interstitial O near the interface of amorphous HfO2 on amorphous In3GaZn2O8 (5.9 Å into the amorphous HfO2 from interface 1, bonded to 2 Hf + 1 O at charge +2, bonded to 3 Hf at charge -2) was studied in HISS (remark: one site in one model; shallow levels aren't counted; includes a wider rearrangement of the stack; the defect moves or rebonds away from this site), where its thermodynamically stable charge state with EF at the valence band maximum of amorphous In3GaZn2O8 equals 2 e and its q at EF = E_CBM of amorphous In3GaZn2O8 equals -2 e.